Calculated properties

Hf2MnCo3 (R-3m) by WC -> net magnetic moment μ 0.41 μB/atom
TiPo (P6_3/mmc) by optB88-vdW -> calculated band gap 0.00 eV
NbSnO4 (Cmmm) by PBEsol+DMFT -> maximum long-time d-shell magnetic moment in the paramagnetic phase 0.260 μB, maximum short-time (τ = 0) d-shell moment 1.440 μB, quasiparticle mass enhancement 1.250
Au3PO4 (P-43m) by PBEsol+D3(BJ) -> atomic volume 14.3 Å^3/atom
ordered Ba0.5Sr0.5O2 (C2/m), at p = 4 GPa by GW (G₀W₀@HSE06) -> calculated E_g^dir 5.247 eV, median optical excitation energy 12.80 eV
Ba2GaNbO6 (P4/mmm), -2.4% uniaxial strain along [100], other dimensions held by PBEsol -> calculated band gap 0.62 eV
Zr3S2Te2Se2 (P1), P1 atomic arrangement with 60% mixed pairs by r²SCAN+D3(BJ) -> configurational energy relative to the ordered P1 structure containing 67% unlike pairs 1.114 meV atom⁻¹
cubic perovskite barium bismuthate by PBEsol -> lattice parameter along the a axis 4.364 angstrom, density ρ 7.877 g cm⁻³; vs experiment: BaBiO3 (orthorhombic): density 7.88 g/cm³
Sc4AlSiNO8 (P21/c) by HSE06 (remark: without LO-TO splitting) -> maximum zone-center phonon frequency (no LO-TO splitting) 1066 cm^-1
RuW3Ni2Ag2Al8 (Fmmm) by r²SCAN+rVV10 -> formation energy -0.15 eV per atom
Al2B5N4P3 (R3m) by PET-MAD-S 1.6 (machine-learned potential) (remark: doubtful: it includes the strain energy of another functional's geometry) -> formation energy -0.45 eV per atom
TiNi3Ge2 (P63/mmc), -2.4% uniaxial strain along [0001] by TM -> density of states within about 0.4 eV of the Fermi energy 0.685 states/eV per atom
CrB-type zirconium monosilicide, +2.25% uniaxial deformation along [100] by r²SCAN -> maximum first-shell bond length around silicon 2.939 angstrom, average lateral strain -0.588 %
Rb2PtBrCl2I (Amm2) by HSE06 -> atomic volume 37.3 Å^3/atom
tetragonal bilayer strontium ruthenate, +1% equibiaxial strain in (110) by HSE06 -> net magnetic moment μ 0.33 μB/atom
Cs2CrClBr5 (I4mm), -1.2% biaxial strain in the (001) plane by HSE06 -> net magnetic moment μ 0.22 μB/atom
TaWCo4 (P-3m1) by PBEsol -> density of states within about 0.4 eV of the Fermi energy 1.462 states/eV per atom, G_Hill 130.5 GPa, single-crystal elastic constant C11 513.1 GPa, single-crystal elastic constant C12 199.3 GPa, single-crystal elastic constant C13 182.3 GPa, single-crystal elastic constant C33 508.1 GPa
Co2Pt2Ni3 (Cmmm) by PBEsol+DMFT -> maximum long-time d-shell magnetic moment in the paramagnetic phase 1.205 μB, maximum short-time (τ = 0) d-shell moment 1.759 μB, quasiparticle mass enhancement 2.581
Mo4NiGaC2 (P-6m2) by SevenNet-0 (machine-learned potential) -> lowest q = 0 optical phonon frequency ν_opt (minus sign if imaginary) 49.65 cm^-1
Fe3Al (Fm-3m), -2.4% uniaxial strain along [111] by r²SCAN (remark: doubtful) -> atomic volume 12.0 Å^3/atom
C8H32B6CrO2 (P2_1/c) by HSE06 (remark: not the ground state; doubtful: the run may have ended in a false, metastable or unconverged electronic or spin state) -> highest spin magnetic moment among all atomic sites 1.619 μB
Ag3PSe4 (P-43m) by HSE06 (remark: doubtful: it includes the strain energy of another functional's geometry) -> formation energy -0.15 eV per atom
Ni2AuCu6Sn3 (Imm2), at p = 20 GPa by r²SCAN -> calculated band gap 0.00 eV
BeCdHg4Zn2Te8 (Cm) by r²SCAN -> density ρ 6.737 g cm⁻³, ⟨d_NN⟩ 2.698 angstrom, lattice parameter along the a axis 30.53 angstrom, unit-cell edge length b 4.465 angstrom, c-axis length 7.755 angstrom, β (conventional cell) 104.6 deg